Calculated properties

formula  space group  case  theory  remark  result
BH$_{3}$ adsorbate on TiN(111) capped with a saturated NH layer in place of the next N layer  -  molecularly adsorbed at 1.08 per nm²  RPBE  not checked against measurements; an idealized termination; counts from the monomer, though the vapour can be largely dimers; a bond of the surface opens  E$_{slab}$+ads − E$_{slab}$ − E$_{ads}$,free -0.72 eV
the gas-phase dissociative electron attachment e⁻ + CuHCl → CuCl⁻ + H  -  -  r²SCAN-D4//ωB97X-D3(BJ)  not checked against measurements  thermochemical threshold E$_{th}$(0 K) 0.14 eV
amorphous TiO$_{2}$ film surface with an areal OH density of 4.1/nm²  -  bis(ethylcyclopentadienyl)ruthenium adsorbed on a full inhibitor layer of butanethiol (bound by BuSH + OH* → C4H9S* + H2O; 2.7 per nm²), less one molecule per cell,, lateral cell area: 1.46 nm²  HSE06-D3(BJ)//r²SCAN+rVV10  not checked against measurements; one patch of a glass that a learned potential made  molecular adsorption energy (negative if bound) -0.94 eV
baddeleyite-type hafnium dioxide  -  F$_{\mathrm{O}}$-H$_{\mathrm{i}}$, charge 0, on the O site with 3 Hf at 2.04 to 2.14 Å, atom: O with 4 Hf at 2.07 to 2.27 Å, 3.9 Å from the defect  r²SCAN ΔSCF  such values missed their lab check  O 1s core-level shift relative to the same site in the perfect crystal 0.27 eV; O 1s core-level binding energy shift relative to the average over O sites in the perfect crystal 0.51 eV; initial-state contribution to the O 1s core-level shift relative to the same site in the perfect crystal 0.25 eV; final-state term of the O 1s CLS (referenced to the equivalent site in the defect-free bulk) 0.02 eV
surface reaction C$_{2}$H$_{6}$* → C$_{2}$H$_{5}$* + H* on the Si-terminated MnP-type RhSi(011) surface (axes b < a < c)  -  -  harmonic transition-state theory on r²SCAN+rVV10//rev-vdW-DF2  the same calculation in rev-vdW-DF2 missed its lab check on barriers  lg(k$_{fwd}$/s⁻¹) at 200 °C 1.1; lg(k$_{fwd}$/s⁻¹) at 300 °C 2.9; lg(k$_{fwd}$/s⁻¹) at 400 °C 4.1; log10 of the reverse rate coefficient in s⁻¹ per surface site at 300 °C, for unit coverages of the reacting species 0.3; base-10 logarithm of the reactive sticking coefficient at 300 °C -8.7
I adatoms on the Si-terminated (011) surface of IrSi (axes b < a < c)  -  simulation cell of 1.57 nm² in the surface plane  r²SCAN+rVV10//rev-vdW-DF2  not checked against measurements; lies above a mixture of thinner and denser layers in rev-vdW-DF2  adlayer formation energy per adsorbate at 8.3/nm², with gas-phase I2 as the reference state -1.31 eV; adlayer formation energy per adsorbate at 8.9/nm², with gas-phase I2 as the reference state -1.22 eV
gaseous Ir(Me-amd)(cod)  -  name: (1,5-cyclooctadiene)(N,N'-dimethylacetamidinato)iridium  r²SCAN-D4//ωB97X-D3(BJ)  not checked against measurements; more diffuse functions might bind the anion more; the ion is at best metastable  VDE of the anion 0.37 eV
gaseous Si(CH2tBu)(OMe)3  -  name: trimethoxy(neopentyl)silane  r²SCAN-D4//ωB97X-D3(BJ)  not checked against measurements  vertical ionization potential 8.95 eV; adiabatic ionization energy (AIE) 8.46 eV
isolated slab with 8 metal-atom layers built from bulk P42/nmc Hf$_{0.5}$Zr$_{0.5}$O$_{2}$ in the (110) orientation  -  Miller indices referred to a 3.6 × 3.6 × 5.2 Å cell, alternating Hf and Zr planes, 2 H$_{2}$O adsorbed per 26 Å² cell on each surface  r²SCAN+rVV10  this method missed its lab check; it may have no barrier to the lower form; only metastable  E$_{surf}$ (mean of both faces, relative to the crystal and free H2O at 0 K) -0.2 J m-2; adsorption energy per H$_{2}$O relative to the bare film (negative if favorable) -1.883 eV
MgCp2 adsorbed on bare amorphous InGaZnO4  -  molecularly adsorbed at 0.86 per nm²  r²SCAN+rVV10  partly dissociated, with a bond stretched by over 18%; one small patch, and a learned potential made the glass; at best metastable, as a reacted form is lower in r2SCAN+rVV10  sum of the net atomic Bader charges over the adsorbate 0.50 e; vacuum level shift ΔE$_{vac}$ due to adsorption -0.55 eV
molybdenum  #229  vacancy-mediated Li diffusion, on the Mo sublattice, in a pair with one Mo vacancy  optB86b-vdW on r²SCAN geometries  not checked against measurements  activation energy for migration in three dimensions 1.19 eV; E$_{saddle}$,max (solute hops) − E$_{min}$ (solute–vacancy pair) 0.46 eV; solute–vacancy binding energy (positive = attractive) -0.02 eV
combined attack of HF and H$_{3}$O⁺ on a Si(OH)$_{3}$-NHBH$_{2}$ cluster representing SiBN with Si–N bond rupture in aqueous medium  -  3 more waters included explicitly, 1 mol dm⁻³ etchant with its components already associated, proceeds associatively  ωB97M-V/SMD//B3LYP-D4  this method missed its lab check; ωB97M-V's Si-N barriers are far below those from measured etch rates  effective activation Gibbs energy at 25 °C (maximum rise above the lowest preceding minimum, reactants included) 61.6 kJ mol⁻¹; log10 of the Eyring rate constant per bond (s⁻¹) at 25 °C and 1 M preassociated etchant 2.0
gas-phase dissociation HNsBu2⁺ → CH3CH2CH(CH3)NHC(CH3)CH2CH3 + H⁺  -  parent molecule: di-sec-butylamine  ωB97M-V//ωB97X-D3(BJ)  not checked against measurements  energy of dissociation at 0 K 9.64 eV
Cl substituting for Ru at the Σ5 (210)[001] symmetric tilt grain boundary in CsCl-type RuAl  -  one solute atom per 1.19 nm²  RPBE  not checked against measurements  impurity segregation energy at the most favourable site with respect to a substitutional lattice site in bulk RuAl (negative = exothermic) -1.21 eV
reaction Ru(dmbd)(CO)3(g) + 15 H2O(g) → Ru(s) + 9 CO2(g) + 20 H2(g)  -  dmbd: 2,3-dimethylbutadiene  RPBE//rev-vdW-DF2  this method missed its lab check, putting depositions too far uphill  ΔE$_{el}$ for the reaction 5.98 eV; reaction free energy ΔG(T = 200 °C, p$_{i}$ = 1 bar for each gas) -4.05 eV; reaction free energy ΔG(T = 300 °C, p$_{i}$ = 1 bar for each gas) -5.40 eV; reaction free energy ΔG(T = 400 °C, p$_{i}$ = 1 bar for each gas) -6.80 eV
gaseous Mo(CNMe)  -  name: (methyl isocyanide)molybdenum  B2GP-PLYP-D3(BJ)//ωB97X-D3(BJ)  a ground state's spin is unsure; spin-contaminated  vertical ionization potential 6.30 eV
an isolated pair of neutral Ar and Ba atoms  -  lowest electronic state found, relative to the separate atoms  scalar-relativistic PBE0  not checked against measurements  E$_{int}$ at R = 0.6 Å 997.1 eV; E$_{int}$ at R = 0.7 Å 606.5 eV; E$_{int}$ at R = 0.8 Å 395.8 eV; E$_{int}$ at R = 0.9 Å 269.7 eV; E$_{int}$ at R = 1 Å 188.5 eV; E$_{int}$ at R = 1.1 Å 132.0 eV
gaseous ZrCp(OMe)3  -  -  PBE0-D3(BJ)  -  molecular dipole moment 1.17 D; HOMO energy, E$_{HOMO}$ -6.97 eV; calculated HOMO-LUMO energy gap 6.73 eV; zero-point correction 546.8 kJ mol⁻¹; standard entropy S° at 298 K 543 J/(mol K); harmonic frequency of the mode with the highest IR intensity 1207 1/cm
PH$_{3}$(ads) on CoSi$_{2}$(110) with Co/Si termination  -  -  r²SCAN+rVV10//rev-vdW-DF2  the same calculation in rev-vdW-DF2 missed its lab check  chemisorption or physisorption energy (negative if bound) -1.53 eV
Te-substitutional Se in freestanding ML 2H-MoTe$_{2}$  -  -  rev-vdW-DF2  not checked against measurements  formation enthalpy of the neutral defect relative to solid Se and solid Te -0.60 eV
first transition state (TS1) along the pathway by which H$_{3}$PO$_{4}$ breaks the Ga–P bond of GaCl$_{2}$(H$_{2}$O)-PH$_{2}$ (a cluster representing GaP) in water  -  3 further explicit waters, etchant at 1 mol/L, a path on which the metal first binds the new group; at this point: Ga-O forms  ωB97M-V/SMD//B3LYP-D4  -  Wiberg bond index of the Ga–P bond to the leaving group 0.96; intrinsic atomic orbital partial charge on the central gallium atom 0.76 e; IAO partial charge of the leaving phosphorus atom -0.17 e; forming-bond Ga–O Wiberg index 0.20
zinc-blende GaAs  F-43m  I on As's site, charge +2  r²SCAN  -  I self-force constant (same in all directions) 4.3 eV/Å²
wurtzite AlN alloyed with Sc at 33.3% of cation sites, where Sc-containing and Sc-free basal cation planes alternate  -  no applied stress, Al$_{32}$Sc$_{16}$N$_{48}$ supercell, polarity inversion in 48 f.u. via the lowest-energy unconstrained route found  LDA  not checked against measurements  energy barrier for polarization reversal 74.1 meV per formula unit
monoclinic zirconium oxide  -  Ge$_{\mathrm{Zr}}$, charge -1, spin 1/2, about C1 symmetry, nucleus: O with 1 Ge at 1.84 Å and 2 Zr at 2.07 to 2.17 Å, 1.84 Å from the atom with the most spin  HSE  this charge is never the stable one  a$_{iso}$(¹⁷O) -48.5 MHz; anisotropic ¹⁷O hyperfine coupling constant b (A∥ = a + 2b) -13.2 MHz; quadrupolar coupling constant χ of oxygen-17 -3.89 MHz; EFG asymmetry (V$_{xx}$ − V$_{yy}$)/V$_{zz}$ 0.36; Voronoi atomic spin population ρ 0.076 electrons; s contribution to the site's PAW-sphere spin magnetisation 0.006 electrons
reaction Co(EtCp)2* → Co(cyclo[C(CHCH3)CHCHCHCH])(EtCp)* + H* on Al/Co-terminated CoAl(110) precovered with 1.9 CH3CH(CH2)CH3 per nm²  -  simulation cell of 1.6 nm² in the surface plane  rev-vdW-DF2  this method missed its lab check on clean surfaces' barriers; the program warned about an electronic state; any barrier to entering the layer is left out  apparent activation barrier, referenced to the gas-phase reactant -0.78 eV
B4C  Cm  interstitial Cr, with the pure elements as reservoirs  HSE  a lower state may be missing; a hybrid suits this metal reservoir poorly; not checked against measurements  midgap formation energy 4.98 eV; thermodynamically stable charge state at E$_{F}$ = E$_{VBM}$ + E$_{g}$/2 1 e; ΔE$_{f}$(q = +3) with the Fermi energy at the VBM 1.88 eV; ΔE$_{f}$(q = +2) with the Fermi energy at the VBM 1.90 eV; ΔE$_{f}$(q = +1) with the Fermi energy at the VBM 3.08 eV; ΔE$_{f}$(q = 0) with the Fermi energy at the VBM 5.03 eV
tetragonal (P42/nmc) phase of HfO$_{2}$ doped with La on 6.25% of cation sites, with 1.56% of the O sites vacant for charge compensation  -  in-plane cell vectors of the polar phase's (001) plane scaled by -2% biaxial strain, own orientation of lowest energy, one special quasi-random Hf$_{30}$La$_{2}$O$_{63}$ cell  r²SCAN  not checked against measurements; the tetragonal cell is distorted, and is tetragonal only on average  smallest of the three pseudocubic lattice parameters 4.956 Å; intermediate axis length of the pseudocubic unit cell 5.175 Å; largest pseudocubic lattice parameter 5.253 Å
amorphous Si3N4 with 4.3 NH2 and 4.3 NH per nm²  -  reaction [C2H3O2]* + MoO2(acac)2 → acac* + [C2H3O2]MoO2(acac) (MoO2(acac)2 = bis(acetylacetonato)dioxomolybdenum) at a full inhibitor layer of acetic acid (bound by AcOH + NH2* → C2H3O2* + NH3; 4.3 per nm²), less one molecule per cell,, 1.16 nm² cell, gas at 10 Pa  transition-state theory on HSE06-D3(BJ)//r²SCAN+rVV10  not checked against measurements; a higher saddle may lie on the way; a structure isn't fully relaxed; crowded by its periodic images; from a constrained structure, not a true saddle; its edge-sharing tetrahedra may be unusually reactive; one patch of a glass that a learned potential made; the slab has a lower form; with estimated vibrations  lg(k/s⁻¹) for the reaction starting from the adsorbed state, 250 °C -24.1
CH$_{3}$CH(CH$_{3}$)NH$_{2}$(ads) on NiSi(111) with Ni/Si termination  -  -  rev-vdW-DF2  -  ΔZPE of adsorption 0.08 eV; Bader net charge Q$_{ads}$ -0.01 e; ΔWF on adsorption, 1.16 nm² per adsorbate -1.18 eV; upper end of the adsorbate's harmonic vibrational spectrum 3300 1/cm
gas-phase dissociation EtSH⁻ (in loosely held pieces) → CH2SH⁻ + CH3  -  parent molecule: ethanethiol  ωB97M-V//ωB97X-D3(BJ)  not checked against measurements; the ion is at best metastable  energy of dissociation at 0 K 2.32 eV
neutral Ge–Si bond hydrolysis in GeH$_{2}$(OH)–SiH$_{3}$ (SiGe cluster model) in water  -  neat H₂O, 3 added explicit H₂O, direct route other than the lowest-lying one located, no intermediate adduct  ωB97M-V/SMD//B3LYP-D4  this method missed its lab check; ωB97M-V's barriers for Ge and SiGe are far above those from measured etch rates  effective activation Gibbs energy at 25 °C (maximum rise above the lowest preceding minimum, reactants included) 171.2 kJ mol⁻¹
β-Ga2O3  C2/m  P on Ga's site, tetrahedral Ga site, charge +2, no free-carrier scattering, 1e20 defects/cm³  PBEsol (partly with r²SCAN force constants) + T-matrix and Boltzmann transport  the same calculation in r2SCAN missed its lab check on dopants that give free carriers; the defect's scattering is probably a little low; the longest shear waves are probably too slow  avg. phonon-defect scattering rate (ΔIFC only, f = 1 THz) 0.50 ns⁻¹